Simulation summary

[r2SCAN meta-GGA] PtRh₂Mg₆ in P4₂/mnm, #136: unscreened plasma energy of free electrons = 4.42 eV, least unscreened plasma energy over polarisations = 4.24 eV, lowest plasmon = 9.45 eV, plasmonic quality −ε1/ε2 at 633 nm = 0.42, sunlight absorbed by an opaque piece = 34 %, daylight through a 10 nm film = 33 %
[r2SCAN meta-GGA] Mg6RhAu2 in P-3m1: unscreened plasma energy of free electrons = 6.30 eV, least unscreened plasma energy over polarisations = 5.93 eV, lowest plasmon = 10.79 eV, plasmonic quality −ε1/ε2 at 633 nm = 0.69, sunlight absorbed by an opaque piece = 26 %, daylight through a 10 nm film = 23 %